Calculated properties

CoFe3Cr2P6O24 (R3, no. 146) | r²SCAN+U | elastic constant (C11) 261 GPa | elastic constant (C12) 143 GPa | elastic constant (C13) 102 GPa | elastic constant (C33) 218 GPa | elastic constant (C44) 57.8 GPa | elastic constant (C14) 0.0 GPa
NbAuGaAl (Pmmm) | DFT (r2SCAN) | elastic constant (C44) 104 GPa | elastic constant (C55) 51.8 GPa | elastic constant (C66) 72.5 GPa
La8IrAl2 (C2/m) | DFT (r2SCAN) | elastic constant (C46) 4.1 GPa
CaAl2Se4 (Cccm) | r²SCAN+rVV10 | elastic constant (C44) 10.3 GPa | elastic constant (C55) 25.2 GPa | elastic constant (C66) 27.8 GPa
YSrNaH6 (P3, no. 143) | DFT (r2SCAN) | elastic constant (C11) 80.4 GPa | elastic constant (C12) 22.2 GPa | elastic constant (C13) 18.6 GPa | elastic constant (C33) 93.0 GPa | elastic constant (C44) 35.4 GPa | elastic constant (C14) -2.4 GPa
Zn3PtY3Ge2 (P-62m, no. 189) | DFT (r2SCAN) | elastic constant (C11) 141 GPa | elastic constant (C12) 39.5 GPa | elastic constant (C13) 86.2 GPa | elastic constant (C33) 150 GPa | elastic constant (C44) 77.8 GPa
Al2MgSe4 (R-3m, no. 166) | r²SCAN+rVV10 | elastic constant (C11) 96.2 GPa | elastic constant (C12) 35.7 GPa | elastic constant (C13) 12.7 GPa | elastic constant (C33) 46.9 GPa | elastic constant (C44) 11.6 GPa | elastic constant (C14) -1.6 GPa
Ba3Mg2In9 (Immm) | DFT (r2SCAN) | elastic constant (C44) 25.0 GPa | elastic constant (C55) 21.7 GPa | elastic constant (C66) 29.7 GPa